Calculated properties

[HSE] ZnWO4 (010) surface in P2_1/c, No. 14, d_slab = 7.0 Å: surface energy = 0.40 J/m2